Relaxed structures from a DFT study of the aqueous oxidation of the Si-Si bond of Si(OH)F-Si on an edge of a ten-atom cage cut from silicon and capped with H, as on a (100) face (a cluster model of silicon) by H2O2 with F⁻; 3 further explicit waters, its parts already together, multistep oxidation

They can include metastable forms and fragments. Learned potentials proposed many of the starting structures.

The reactants' complex (2 F, 23 H, 6 O and 10 Si atoms, charge -1, singlet), relaxed in B3LYP-D4 in a continuum of water:
41
pbc="F F F"
O -0.805 -0.573 -1.845
Si 0.733 -0.138 -1.521
F 1.62 -0.344 -2.892
Si 1.739 -1.483 0.128
Si 0.632 -1.099 2.162
Si 0.754 1.175 2.729
Si 3.007 1.805 2.919
Si 4.108 1.45 0.876
Si 3.985 -0.83 0.328
Si 3.081 2.751 -0.786
Si 0.821 2.15 -0.991
Si -0.266 2.475 1.063
O -4.991 -0.816 -1.453
O -5.004 -1.059 -0.031
F -1.527 -2.902 -1.733
O -3.88 -2.92 -3.008
O -3.013 -2.801 0.396
O -3.039 0.986 -1.697
H -1.098 -1.572 -1.811
H 1.644 -2.922 -0.254
H 1.263 -1.914 3.237
H -0.794 -1.514 2.053
H 0.057 1.4 4.028
H 3.096 3.243 3.297
H 3.664 1.007 3.991
H 5.54 1.851 1.002
H 4.655 -1.629 1.391
H 4.697 -1.084 -0.955
H 3.774 2.552 -2.089
H 3.19 4.192 -0.423
H 0.161 2.947 -2.065
H -0.195 3.914 1.442
H -1.704 2.106 0.937
H -4.286 -0.11 -1.551
H -4.258 -1.715 0.1
H -2.983 -2.956 -2.596
H -4.339 -2.233 -2.481
H -2.409 -2.858 -0.396
H -2.456 -2.464 1.114
H -2.21 0.447 -1.744
H -2.963 1.486 -0.87

The products' complex (2 F, 23 H, 6 O and 10 Si atoms, charge -1, singlet), relaxed in B3LYP-D4 in a continuum of water:
41
pbc="F F F"
O 1.044 -1.563 -2.239
Si 0.913 -0.064 -1.651
F 1.066 0.9 -2.954
Si 2.503 0.579 -0.069
Si 1.862 -0.177 2.061
Si 0.019 0.971 2.962
Si 0.404 3.285 2.884
Si 0.715 3.957 0.656
Si 2.668 2.92 -0.133
Si -1.196 3.431 -0.607
Si -1.775 1.159 -0.419
Si -1.994 0.54 1.833
O -0.583 0.21 -1.078
O -2.809 -2.741 -0.968
F 1.345 -3.517 -0.798
O -0.003 -5.064 -2.535
O -0.746 -3.281 0.729
O -1.36 -2.659 -3.325
H 1.199 -2.38 -1.615
H 3.817 -0.022 -0.434
H 1.569 -1.635 2.001
H 3.014 0.017 2.987
H -0.123 0.542 4.384
H -0.757 4.003 3.48
H 1.616 3.63 3.677
H 0.922 5.434 0.607
H 3.799 3.356 0.733
H 2.964 3.353 -1.526
H -0.983 3.793 -2.036
H -2.336 4.237 -0.086
H -3.029 0.888 -1.174
H -2.365 -0.897 1.944
H -3.073 1.354 2.46
H -0.552 -4.35 -2.923
H -2.085 -2.876 -0.303
H -3.287 -1.952 -0.672
H 0.54 -4.579 -1.87
H -0.55 -2.618 1.406
H 0.086 -3.357 0.183
H -1.926 -2.622 -2.519
H -0.536 -2.205 -3.054

An intermediate (2 F, 23 H, 6 O and 10 Si atoms, charge -1, singlet), relaxed in B3LYP-D4 in a continuum of water:
41
pbc="F F F"
O 2.741 -0.876 1.364
Si 1.631 -0.075 0.347
F 2.979 0.501 -0.632
Si 0.927 2.127 0.833
Si 1.448 3.479 -1.013
Si 0.454 2.612 -2.959
Si -1.876 2.62 -2.665
Si -2.441 1.272 -0.826
Si -1.406 2.219 1.058
Si -1.756 -0.922 -1.316
Si 0.574 -0.977 -1.58
Si 1.1 0.398 -3.406
O 0.248 -0.581 2.669
O 0.257 -0.856 1.23
F -1.778 -3.898 2.759
O -2.361 -1.253 3.071
O 0.049 -3.475 1.316
O 2.543 -3.424 2.34
H 3.661 -0.677 1.135
H 1.563 2.73 2.046
H 0.934 4.87 -0.836
H 2.921 3.591 -1.213
H 0.797 3.477 -4.128
H -2.544 2.117 -3.899
H -2.357 4.014 -2.439
H -3.924 1.302 -0.648
H -1.886 1.556 2.3
H -1.868 3.638 1.13
H -2.223 -1.859 -0.258
H -2.453 -1.319 -2.576
H 1.008 -2.375 -1.889
H 0.377 -0.042 -4.636
H 2.556 0.342 -3.721
H -0.712 -0.739 2.866
H 0.074 -2.478 1.201
H -2.861 -0.965 2.292
H -2.268 -2.226 2.968
H -0.928 -3.734 2.119
H 0.935 -3.659 1.728
H 3.21 -3.953 1.877
H 2.655 -2.503 1.99
